[PBEsol] Al2PAs (P-4m2): computed band gap = 1.11 eV